Computed values

HSE06 run on SnNiIrZr (R3m, no. 160), under uniaxial strain of +2.4% in the [11-20] direction, other dimensions fixed finished: N(E) within ~0.2 eV of E_F = 0.514 states/eV per atom, mean Fermi speed = 4.686 10⁵ m/s
MS0 run on Ni5Li (Cmmm, no. 65) finished: N(E) within ~0.2 eV of E_F = 0.735 states/eV per atom, spin polarization near E_F = -56.40 %, maximum spin magnetic moment on a single atom = 0.725 μB
PBEsol run on Ti3Nb3Ge4 (Amm2), -2% biaxial strain in the (001) plane finished: N(E) within ~0.2 eV of E_F = 0.394 states/eV per atom, E(ε) − E(0) = 13.12 meV atom⁻¹, average in-plane stress (tensile positive) = -6.645 GPa
HSE06 run on InPd6V (P4/mmm, no. 123), at 10 gigapascals finished: N(E) within ~0.2 eV of E_F = 0.258 states/eV per atom, spin polarization near E_F = 37.14 %, maximum spin magnetic moment on a single atom = 1.283 μB
LDA+SOC run on Zr2WGe2 (P4/mbm) finished: N(E) within ~0.2 eV of E_F = 0.260 states/eV per atom
r2SCAN+D3(BJ) run on Zr2HfS3Te3 (Cm, no. 8), at 3 gigapascals finished: N(E) within ~0.2 eV of E_F = 0.156 states/eV per atom
LDA run on AgSrAs (P-6m2, no. 187) finished: N(E) within ~0.2 eV of E_F = 0.200 states/eV per atom, mean Fermi speed = 3.771 10⁵ m/s
r2SCAN run on Ni2In-type FeMnGe finished: N(E) within ~0.2 eV of E_F = 0.902 states/eV per atom, spin polarization near E_F = -61.48 %, maximum spin magnetic moment on a single atom = 3.580 μB
BLYP run on Cu2MoTaTi2 (P4mm, no. 99) finished: N(E) within ~0.2 eV of E_F = 0.817 states/eV per atom
TM run on Cd2Ge3 (C2/m, no. 12) finished: N(E) within ~0.2 eV of E_F = 0.439 states/eV per atom
vdW-DF2 run on Fe2Y (Fd-3m, no. 227) finished: N(E) within ~0.2 eV of E_F = 1.132 states/eV per atom, spin polarization near E_F = -52.31 %, maximum spin magnetic moment on a single atom = 2.157 μB; vs experiment: ordered moment 1.77 μB (cubic, for Fe, from net magnetization and neutron Y moment)
OFR2 run on PtRhFeV (Pmmm, no. 47), at 12 gigapascals (remark: doubtful) finished: N(E) within ~0.2 eV of E_F = 0.501 states/eV per atom, mean Fermi speed = 3.890 10⁵ m/s, spin polarization near E_F = -49.84 %, maximum spin magnetic moment on a single atom = 2.512 μB
r2SCAN run on Ag3Pt2Sc2Hf (Amm2, no. 38), at 20 gigapascals finished: N(E) within ~0.2 eV of E_F = 0.490 states/eV per atom
rev-vdW-DF2 run on CoAg4 (Ibam, no. 72) finished: N(E) within ~0.2 eV of E_F = 0.704 states/eV per atom, spin polarization near E_F = -57.97 %, maximum spin magnetic moment on a single atom = 1.572 μB
r2SCAN+D3(BJ) run on 1T-TiTe2 (P-3m1, no. 164) finished: N(E) within ~0.2 eV of E_F = 0.421 states/eV per atom, mean Fermi speed = 4.041 10⁵ m/s, Hill-averaged shear modulus G_H = 22.48 GPa, Hill-averaged Young's modulus = 54.97 GPa, c11 = 85.17 GPa, c12 = 19.99 GPa
LDA run on Sn5Zn3 (Pmmm, no. 47) (remark: doubtful) finished: N(E) within ~0.2 eV of E_F = 0.380 states/eV per atom